Calculated properties

Q: What does r2SCAN on r2SCAN+rVV10 geometries give for a surface O atom (bonded to 3 Hf; 3.2 Å below the adsorbate-free surface's top heavy atom) beside intact adsorbed SiMe2(NMe2)2 on fluorinated monoclinic HfO2(-111), with 18.3 F per nm² (coverage 0.76 per nm²) (remark: the surface is metastable, as it has a lower form; a bond of the surface opens)?
A: The O Bader charge (ground state) is -1.27 e and the final-state partial charge on O from Bader analysis, including the charge of the core hole is -0.77 e.

Task: estimate the r2SCAN on r2SCAN+rVV10 geometries result for an O atom (bonded to 3 Pt of the surface) of the adsorbed product of the step RuO4 → RuO3* + O* on pristine Pt(111) (adsorbate coverage of 0.94 per nm²) (remark: the program warned about the relaxation's electronic state; the product may have lower forms).
Answer: O Bader charge (ground state) -0.71 e, final-state partial charge on O from Bader analysis, including the charge of the core hole -0.60 e and gain in QTAIM electron population of the adsorbate due to the core hole (exaggerates the charge transfer) 0.91

Q: What does r2SCAN on r2SCAN+rVV10 geometries give for a surface O atom (bonded to Si, and to Ta of the adsorbate; level with the adsorbate-free surface's top heavy atom; one of 2 alike) beside the adsorbed product of the step O-H* + O-TaCl4* → (O)2TaCl3* + HCl (earlier: TaCl5 binds at O-H and loses Cl as HCl) on a-SiO₂ with OH coverage of 4.1 nm⁻² (adsorbate coverage of 0.69 per nm²) (remark: one small patch, and a learned potential made the glass; the surface is metastable, as it has a lower form; the product may have lower forms)?
A: The O Bader charge (ground state) is -1.35 e, the final-state partial charge on O from Bader analysis, including the charge of the core hole is -0.81 e and the spread of the O 1s initial-state shifts across like atoms (highest minus lowest) is 0.31 eV.

Task: estimate the DFT-r2SCAN result for Pb on Zr's site in monoclinic ZrO2 in P21/c (charge -2).
Answer: O Bader charge averaged over 2 atoms located 2.3 Å from the center of the defect -1.27 e, O Bader charge averaged over 2 atoms located 2.4 Å from the center of the defect -1.30 e, O Bader charge averaged over 2 atoms located 2.5 Å from the center of the defect -1.33 e, net Bader charge of one oxygen atom located 2.6 Å from the centre of the defect -1.34 e, net Bader charge of one zirconium atom located 3.4 Å from the centre of the defect 2.63 e and Zr Bader charge averaged over 4 atoms located 3.5 Å from the center of the defect 2.65 e

Q: What does r2SCAN on r2SCAN+rVV10 geometries give for a surface O atom (bonded to 2 Al, and to Hf of the adsorbate; accepting an H bond from O; 0.1 Å above the adsorbate-free surface's top heavy atom; one of 2 alike) beside the adsorbed product of the step O-H* + O-Hf(OH)3* → (O)2Hf(OH)2* + H2O (earlier: HfCl4 binds at O-H and loses Cl as HCl, then H2O replaces the grafted group's Cl with OH, releasing HCl (three times)) on hydroxylated α-Al2O3(0001), with 15.3 bridging OH per nm² (coverage 0.73 per nm²) (remark: the product may have lower forms)?
A: The O Bader charge (ground state) is -1.46 e, the final-state partial charge on O from Bader analysis, including the charge of the core hole is -0.85 e and the spread of the O 1s initial-state shifts across like atoms (highest minus lowest) is 0.06 eV.

Q: What does DFT-r2SCAN give for the (Si_Ga–V_In) defect complex in InGaZnO₄ in #10 (Ga and Zn arranged in rows, -2 charge state, 6-fold oxygen-coordinated In site, bond lengths 2.15 to 2.21 Å)?
A: The net Bader charge of one oxygen atom located 3.3 Å from the centre of the defect is -1.28 e, the net Bader charge of one indium atom located 3.6 Å from the centre of the defect is 1.93 e, the net Bader charge of one oxygen atom located 4.1 Å from the centre of the defect is -1.28 e, the net Bader charge of one indium atom located 4.2 Å from the centre of the defect is 1.94 e, the net Bader charge of one oxygen atom located 4.3 Å from the centre of the defect is -1.30 e and the net Bader charge of one indium atom located 4.3 Å from the centre of the defect is 1.93 e.

Q: What does r2SCAN on r2SCAN+rVV10 geometries give for a surface O atom (bonded to H and 2 Zn; accepting an H bond from N; 0.3 Å above the adsorbate-free surface's top heavy atom; one of 2 alike) beside intact adsorbed aniline on hydroxylated wurtzite ZnO(0001), with 5.6 bridging OH per nm² (coverage 0.92 per nm²) (remark: the slab has an unscreened polarization field; a bond of the surface opens)?
A: The O Bader charge (ground state) is -1.27 e and the final-state partial charge on O from Bader analysis, including the charge of the core hole is -0.83 e.